First-principles data

Task: estimate the HSE06 on r²SCAN geometries result for an O atom (neighbours Zn at 2.04 Å (which has 4 O), Zn at 2.05 Å (4 O), In at 2.11 Å (5 O), In at 2.16 Å (5 O); 2.51 Å from the defect) at an O vacancy holding two H (charge 0; as two H on metals; the missing O was bonded to 3 In and 1 Zn; nearest metals In at 2.0 Å, In at 2.5 Å, Zn at 2.5 Å, In at 2.7 Å and In at 2.8 Å) in amorphous In-Ga-Zn oxide (In:Ga:Zn = 5:1:3) (remark: such values missed their lab check; a learned potential made the glass; includes a lasting rearrangement of the glass).
Answer: NQCC C_Q for ¹⁷O 1.94 MHz and quadrupole asymmetry parameter η 0.47

Q: What does LAK on r²SCAN geometries give for an O atom (bonded to 1 In, 1 Ga and 1 Zn; 2.89 Å from the defect) at an O vacancy (charge 0; the missing O was bonded to 1 In, 1 Ga and 1 Zn; nearest metals Ga at 1.4 Å, In at 1.8 Å, Zn at 2.0 Å, In at 3.6 Å and In at 3.8 Å) in amorphous InGaZnO_x (In/Ga/Zn molar ratio 2/1/1) (remark: such values missed their lab check; a learned potential made the glass)?
A: The NQCC C_Q for ¹⁷O is 5.39 MHz.

Q: What does LAK on r²SCAN geometries give for an O atom (bonded to 1 In and 2 Ga at 1.84 to 2.19 Å) in amorphous InGaZnO_x (In/Ga/Zn molar ratio 3/1/1) (defect-free, quenched sample 2) (remark: such values missed their lab check; a learned potential made the glass)?
A: The NQCC C_Q for ¹⁷O is 3.51 MHz.

Task: estimate the LAK on r²SCAN geometries result for an O atom (bonded to 4 In; 3.70 Å from the defect) at an O vacancy (charge +2; the missing O was bonded to 3 In and 1 Ga; nearest metals In at 2.0 Å, In at 2.2 Å, Ga at 2.8 Å, In at 2.8 Å and In at 3.5 Å) in a-InGaZnO₄ cooled at a rate of 270 × 10¹² K/s (remark: such values missed their lab check; a learned potential made the glass; the structure isn't a minimum in HSE06; includes a lasting rearrangement of the glass).
Answer: NQCC C_Q for ¹⁷O -2.40 MHz

Q: What does DFT-r2SCAN give for an O atom (bonded to 2 Ga and 1 Zn; 3.37 Å from the defect) at an O vacancy holding one H (charge +1; as H on metal; the missing O was bonded to 1 In and 2 Ga; nearest metals Ga at 1.9 Å, In at 2.0 Å, Ga at 2.9 Å, In at 3.1 Å and Zn at 3.3 Å) in amorphous In-Ga-Zn oxide (In:Ga:Zn = 1:2:1) (remark: such values missed their lab check; a learned potential made the glass; includes a lasting rearrangement of the glass)?
A: The NQCC C_Q for ¹⁷O is 5.34 MHz and the quadrupole asymmetry parameter η is 0.84.

Task: estimate the r²SCAN with semicore states result for an O atom (bonded to 2 Ga and 1 Zn at 1.81 to 2.07 Å) in amorphous InGaZnO_x (In/Ga/Zn molar ratio 1/3/2) (defect-free, quenched sample 2) (remark: such values missed their lab check; a learned potential made the glass).
Answer: NQCC C_Q for ¹⁷O 4.65 MHz

Task: estimate the DFT-r2SCAN result for an O atom (bonded to 3 In and 1 Ga; 2.70 Å from the defect) at interstitial H (charge +1; as a hydroxyl; nearest metals Ga at 2.4 Å, In at 2.6 Å, Ga at 2.9 Å, In at 3.0 Å and In at 3.2 Å) in amorphous In-Ga-O with In:Ga = 1:1 (remark: such values missed their lab check; a learned potential made the glass).
Answer: NQCC C_Q for ¹⁷O -3.10 MHz and quadrupole asymmetry parameter η 0.55

Q: What does DFT-r2SCAN give for an O atom (bonded to 3 In and 1 Zn; 3.64 Å from the defect) at an O vacancy (charge +2; the missing O was bonded to 3 In; nearest metals In at 2.2 Å, In at 2.2 Å, In at 2.8 Å, In at 3.3 Å and In at 3.6 Å) in amorphous In-Zn-O with In:Zn = 2:1 (remark: such values missed their lab check; a learned potential made the glass; includes a lasting rearrangement of the glass)?
A: The NQCC C_Q for ¹⁷O is 4.12 MHz and the quadrupole asymmetry parameter η is 0.83.

Q: What does LAK on r²SCAN geometries give for an O atom (bonded to 2 In and 1 Ga; 3.52 Å from the defect) at an O vacancy (charge +2; the missing O was bonded to 1 In, 1 Ga and 2 Zn; nearest metals Ga at 1.9 Å, In at 2.4 Å, Zn at 2.4 Å, Zn at 2.9 Å and Zn at 3.0 Å) in amorphous InGaZnO_x (In/Ga/Zn molar ratio 3/1/2) (remark: such values missed their lab check; a learned potential made the glass; includes a lasting rearrangement of the glass)?
A: The NQCC C_Q for ¹⁷O is 4.91 MHz.

Q: What does DFT-r2SCAN give for an O atom (bonded to 1 In and 2 Ga; 3.78 Å from the defect) at interstitial H (charge -1; as a hydroxyl; nearest metals Ga at 2.5 Å, In at 2.6 Å, Ga at 2.6 Å, In at 2.8 Å and Ga at 2.9 Å) in amorphous In-Ga-O with In:Ga = 1:2 (remark: such values missed their lab check; a learned potential made the glass; metals trap two of the electrons, and in HSE06 such forms are almost never as stable as charge +1; includes a lasting rearrangement of the glass)?
A: The NQCC C_Q for ¹⁷O is 6.28 MHz and the quadrupole asymmetry parameter η is 0.14.

Q: What does DFT-r2SCAN give for an O atom (neighbours Ga at 1.86 Å (which has 4 O), Ga at 1.98 Å (4 O), Zn at 2.06 Å (4 O), Zn at 2.08 Å (4 O); 3.01 Å from the defect) at an O vacancy (charge 0; the missing O was bonded to 2 Ga and 1 Zn; nearest metals Ga at 1.3 Å, Ga at 1.7 Å, Zn at 2.3 Å, Ga at 3.1 Å and Zn at 3.1 Å) in amorphous InGaZnO_x (In/Ga/Zn molar ratio 1/3/6) (remark: such values missed their lab check; a learned potential made the glass)?
A: The NQCC C_Q for ¹⁷O is -3.31 MHz and the quadrupole asymmetry parameter η is 0.24.

Q: What does HSE06 on r²SCAN geometries give for an O atom (bonded to 3 Ga; 3.94 Å from the defect) at an O vacancy holding two H (charge +2; as one H on metal and a hydroxyl; the missing O was bonded to 3 Ga; nearest metals Ga at 1.8 Å, Ga at 1.9 Å, Ga at 2.4 Å, Ga at 3.1 Å and Ga at 3.5 Å) in Ga₂O₃ in the amorphous phase (remark: such values missed their lab check; a learned potential made the glass)?
A: The NQCC C_Q for ¹⁷O is 6.17 MHz.

Task: estimate the HSE06 on r²SCAN geometries result for an O atom (bonded to 3 In and 1 Zn; to 2 In and 1 Zn without the defect; 3.67 Å from the defect) at an O vacancy holding two H (charge +2; as one H on metal and a hydroxyl; the missing O was bonded to 4 In; nearest metals In at 2.0 Å, In at 2.1 Å, In at 2.4 Å, In at 2.6 Å and In at 3.5 Å) in amorphous In-Zn oxide (In:Zn = 1:1) (remark: such values missed their lab check; a learned potential made the glass).
Answer: NQCC C_Q for ¹⁷O 2.86 MHz

Q: What does LAK on r²SCAN geometries give for an O atom (bonded to 2 In, 1 Ga and 1 Zn at 1.89 to 2.28 Å) in amorphous InGaZnO_x (In/Ga/Zn molar ratio 4/1/1) (defect-free, quenched sample 4) (remark: such values missed their lab check; a learned potential made the glass)?
A: The NQCC C_Q for ¹⁷O is 3.28 MHz.

Q: What does LAK on r²SCAN geometries give for an O atom (bonded to 3 In and 1 Zn at 2.07 to 2.28 Å) in amorphous In-Zn-O with In:Zn = 5:1 (defect-free, quenched sample 2) (remark: such values missed their lab check; a learned potential made the glass)?
A: The NQCC C_Q for ¹⁷O is 3.26 MHz.

Q: What does r²SCAN with semicore states give for an O atom (bonded to 3 In and 1 Zn at 1.89 to 2.29 Å) in amorphous InGaZnO_x (In/Ga/Zn molar ratio 2/1/2) (defect-free, quenched sample 1) (remark: such values missed their lab check; a learned potential made the glass; the sign means little, as η is near 1)?
A: The NQCC C_Q for ¹⁷O is 1.33 MHz.

Q: What does HSE06 on r²SCAN geometries give for an O atom (bonded to 2 In and 2 Zn; 2.63 Å from the defect) at an O vacancy holding one H (charge +1; as H on metal; the missing O was bonded to 1 In and 3 Zn; nearest metals Zn at 1.9 Å, In at 2.1 Å, Zn at 2.3 Å, Zn at 2.8 Å and Zn at 3.2 Å) in amorphous In-Zn-O with In:Zn = 1:3 (remark: such values missed their lab check; a learned potential made the glass)?
A: The NQCC C_Q for ¹⁷O is -2.09 MHz.

Task: estimate the LAK on r²SCAN geometries result for an O atom (bonded to 1 In, 1 Ga and 1 Zn; 3.85 Å from the defect) at interstitial H (charge +1; as a hydroxyl; nearest metals In at 2.3 Å, In at 2.6 Å, In at 2.7 Å, In at 2.7 Å and Ga at 3.0 Å) in amorphous InGaZnO_x (In/Ga/Zn molar ratio 2/2/1) (remark: such values missed their lab check; a learned potential made the glass; includes a lasting rearrangement of the glass; the sign means little, as η is near 1).
Answer: NQCC C_Q for ¹⁷O 2.48 MHz

Task: estimate the DFT-r2SCAN result for an O atom (bonded to 1 Ga and 3 Zn; 3.85 Å from the defect) at an O vacancy holding one H (charge -1; as H on metal; the missing O was bonded to 1 Ga and 3 Zn; nearest metals Ga at 1.5 Å, Zn at 1.7 Å, Zn at 1.8 Å, Zn at 2.0 Å and Ga at 3.3 Å) in amorphous Ga-Zn oxide (Ga:Zn = 1:1) (remark: such values missed their lab check; a learned potential made the glass; metals trap two of the electrons, and in HSE06 such forms are almost never as stable as charge +1).
Answer: NQCC C_Q for ¹⁷O -3.11 MHz and quadrupole asymmetry parameter η 0.50

Task: estimate the LAK on r²SCAN geometries result for an O atom (bonded to 3 Ga; 3.53 Å from the defect) at interstitial H (charge +1; as a hydroxyl; nearest metals Ga at 2.4 Å, Ga at 2.6 Å, In at 2.6 Å, Ga at 2.8 Å and Ga at 2.9 Å) in amorphous InGaZnO_x (In/Ga/Zn molar ratio 1/4/1) (remark: such values missed their lab check; a learned potential made the glass; includes a lasting rearrangement of the glass).
Answer: NQCC C_Q for ¹⁷O 6.28 MHz

Q: What does DFT-r2SCAN give for an O atom (bonded to 1 Ga and 3 Zn at 1.82 to 2.46 Å) in amorphous In-Ga-Zn oxide (In:Ga:Zn = 4:2:3) (defect-free, quenched sample 5) (remark: such values missed their lab check; a learned potential made the glass)?
A: The NQCC C_Q for ¹⁷O is -3.89 MHz and the quadrupole asymmetry parameter η is 0.58.